First-principles data

[r2SCAN meta-GGA] SiC (space group F-43m), H interstitial at the C-core 90° Shockley partial dislocation, Burgers vector 1/6⟨112⟩, line along ⟨110⟩, glide plane (111), core structure: glide set, with the double-period reconstruction, one defect per 12.3 Å of line: shortest bond length of H at the dislocation core in the 0 charge state = 1.09 angstrom, Loewdin partial charge of the hydrogen atom at the dislocation core, for overall defect charge 0 = 0.17 e, m_Hirshfeld(H) at the dislocation core, q = 0 = 0.02 μB, distance from the dislocation core center to the most stable site, q = 0 = 1.4 angstrom, excess Voronoi volume, in the undecorated dislocation core, of the lowest-energy site for defect charge 0 = -0.4 %